Calculated properties

Crystal & Case & Functional & Remark & Mean formation energy per adsorbate (4.4 per nm², against Ir(s), CH4(g) and H2(g)) [eV] \\
\hline
an adlayer of IrCp on Ir(211) & 1.82 nm² cell & r²SCAN+rVV10//rev-vdW-DF2 & not checked against measurements & 5.53 \\